First-principles data

With PBEsol, we obtain for a (001) film of PtNi2 (about 12 Å thick ({110} on the underlying cubic axes), with Cu for the outermost Ni) a work function Φ of 4.58 eV.
Calculations on the (111) surface of HfIr3 (space group Pm-3m) (9.1 Å film) with PBEsol yield a work function Φ of 4.93 eV.
Calculations on the Zr2NbN3(010) surface (space group Immm) (4.5 Å thick) with PBEsol yield a work function Φ of 2.69 eV.
Calculations on the (100) face of vanadium dioxide(R) (9.2 Å thick) with PBE yield a work function Φ of 5.80 eV. When VO2 (P21/c) is measured, the work function is 4.81 eV.